Computed values

Task: estimate the DFT-r2SCAN result for MoVTiN3 in P2_1/m.
Answer: magnetic moment 0.00 μB/atom

Task: estimate the DFT-r2SCAN result for Ni3FeSi2P10 in P-1.
Answer: magnetic moment 0.00 μB/atom

Q: What does DFT-r2SCAN give for Nb2Ge in Pnnm?
A: The magnetic moment is 0.00 μB/atom.

Task: estimate the DFT-HSE06 result for InScAuAgO4 in P2_1/m.
Answer: magnetic moment 0.00 μB/atom

Q: What does DFT-r2SCAN give for ordered Hf0.5Zr0.5As in P-6m2?
A: The magnetic moment is 0.00 μB/atom.

Q: What does DFT-r2SCAN give for TaMg2YO6 in Pc?
A: The magnetic moment is 0.00 μB/atom.

Q: What does DFT-HSE06 give for SrO in P6_3/mmc?
A: The magnetic moment is 0.00 μB/atom.

Task: estimate the DFT-r2SCAN result for AlGa2N3 in P-4m2.
Answer: magnetic moment 0.00 μB/atom

Q: What does DFT-r2SCAN give for AuPd2Lu5 in P4/ncc?
A: The magnetic moment is 0.00 μB/atom.

Task: estimate the DFT-r2SCAN result for V2O5 in Pnnm.
Answer: magnetic moment 0.00 μB/atom

Q: What does rev-vdW-DF2 give for Cs4Li3CuSe2S2 in P-4m2?
A: The magnetic moment is 0.00 μB/atom.

Task: estimate the DFT-r2SCAN result for Ti4ZnCuN3 in P3m1.
Answer: magnetic moment 0.00 μB/atom

Q: What does r²SCAN+rVV10 give for In12Sn5Te12 in I-43m?
A: The magnetic moment is 0.00 μB/atom.

Q: What does DFT-HSE06 give for TiMgK2O4 in I-4?
A: The magnetic moment is 0.00 μB/atom.

Q: What does DFT-r2SCAN give for ordered InGa0.5Al0.5O3 in P-6m2?
A: The magnetic moment is 0.00 μB/atom.

Q: What does DFT-HSE06 give for Cu2PbSiS4 in Pmn2_1?
A: The magnetic moment is 0.00 μB/atom.